Simulation summary

freestanding (100)-oriented tetragonal HfO2 (P42/nmc) thin film with a thickness of 6 cation layers, 3.6 x 3.6 x 5.2 Å reference cell for hkl, uncovered surfaces by r2SCAN on r2SCAN+rVV10 geometries (remark: not checked against measurements; the film left that phase as it relaxed, and what it became depends on the search) → slab energy in excess of the bulk crystal divided by the total area of both surfaces 1.318 J/m², relative energy with the bulk monoclinic (P21/c) phase set to zero 651.7 meV per cation, absolute vacuum-level difference between the two surfaces 0.00 eV
freestanding (101)-oriented tetragonal Hf0.5Zr0.5O2 (P42/nmc) thin film with a thickness of 3 cation layers, indexed on a 3.6 × 3.6 × 5.2 Å cell, Hf and Zr in alternate planes, in-plane lattice relaxed, with areas as cut, bare by PBEsol on r2SCAN+rVV10 geometries (remark: not checked against measurements; the film left that phase as it relaxed, and what it became depends on the search) → slab energy in excess of the bulk crystal divided by the total area of both surfaces 0.941 J/m², relative energy with the bulk monoclinic (P21/c) phase set to zero 547.9 meV per cation, absolute vacuum-level difference between the two surfaces 0.02 eV
unsupported (101) nanosheet comprising 8 cationic layers of orthorhombic Pca21-ZrO2, P ∥ c, OH⁻(ads) on the P+ face and H⁺(ads) on the P− face, 2 of each per 37 Å² cell by LDA on r2SCAN+rVV10 geometries (remark: not checked against measurements; includes the effect of the field from its faces' net charge; it may have no barrier to the lower form; only metastable) → slab energy in excess of the bulk crystal and free H2O at 0 K, divided by the total area of both surfaces 1.008 J/m², energy measured from the monoclinic (P21/c) bulk and a reservoir of free H2O at 0 K 331.7 meV per cation, ΔE per surface charge pair added by H2O uptake, vs. the bare slab (negative if favorable) -2.349 eV
free-standing (10-11) film of 3 cation layers cut from hexagonal (P-3m1) La2O3, 3.9 x 3.9 x 6.1 Å reference cell for hkl, uncovered surfaces by LDA on r2SCAN+rVV10 geometries (remark: not checked against measurements; the film left that phase as it relaxed, and what it became depends on the search) → slab energy in excess of the bulk crystal divided by the total area of both surfaces 1.238 J/m², energy relative to the bulk hexagonal (P-3m1) phase 704.5 meV per cation, absolute vacuum-level difference between the two surfaces 0.74 eV
2-cation-layer brookite TiO2(100) slab in vacuum, 9.2 x 5.4 x 5.1 Å reference cell for hkl, uncovered surfaces by HSE06 on r2SCAN+rVV10 geometries (remark: not checked against measurements; the film left that phase as it relaxed, and what it became depends on the search) → slab energy in excess of the bulk crystal divided by the total area of both surfaces 0.653 J/m², absolute vacuum-level difference between the two surfaces 0.00 eV
free-standing wurtzite (P6_3mc) GaN(0001) slab with 2 cation layers, 2×2 cell, with 1 × (N³⁻ added on the positive face and N³⁻ taken off on the negative face) per 35 Å² cell, faces named by its polarization as cut by LDA on r2SCAN+rVV10 geometries (remark: not checked against measurements; the film left that phase as it relaxed, and what it became depends on the search; the phase may yet survive in DFT) → slab energy in excess of the bulk crystal divided by the total area of both surfaces 2.448 J/m², total energy minus that of bulk wurtzite (B4, P63mc) 1341.9 meV per cation, difference in vacuum energy level, positively poled face minus negatively poled face -0.35 eV